Computed values

amorphous In-Zn mixed oxide with a molar In-to-Zn ratio of 5:1, H atom (neighbours In at 1.79 Å (which has 5 O), In at 2.24 Å (6 O); nearest O at 2.31 and 2.54 Å) at interstitial H (charge -1; as H on metal; nearest metals In at 1.8 Å, In at 2.2 Å, In at 2.8 Å, In at 3.0 Å and In at 3.3 Å) by HSE06 on r2SCAN geometries (remark: such values missed their lab check, which had only other elements; a learned potential made the glass; the structure isn't a minimum in HSE06; usually not the lowest form at this charge) → quadrupole coupling C_Q of ²H 0.044 MHz, field-gradient asymmetry η 0.43
amorphous In-Ga mixed oxide with a molar In-to-Ga ratio of 1:5, H atom (neighbours In at 1.76 Å (which has 4 O); nearest O at 2.58 and 2.61 Å) at interstitial H (charge -1; as H on metal; nearest metals In at 1.8 Å, Ga at 2.5 Å, Ga at 2.7 Å, Ga at 2.9 Å and Ga at 3.0 Å) by HSE06 on r2SCAN geometries (remark: such values missed their lab check, which had only other elements; a learned potential made the glass; usually not the lowest form at this charge) → quadrupole coupling C_Q of ²H 0.051 MHz, field-gradient asymmetry η 0.13